DFT results

| compound | symmetry | system | functional | remark | isotropic ¹¹⁹Sn hyperfine coupling a [MHz] | axial ¹¹⁹Sn hyperfine coupling b (A∥ = a + 2b) [MHz] |
|---|---|---|---|---|---|---|
| rutile tin dioxide | P4<sub>2</sub>/mnm | Ir-on-Sn substitution (IrSn), charge +1, spin 1, about D2h symmetry, nucleus: Sn with 6 O at 2.06 to 2.08 Å, 5.87 Å from the atom with the most spin, mean of 4 alike | r2SCAN on HSE06 geometries | the isotropic part lacks core polarization | 3.08 | -0.40 |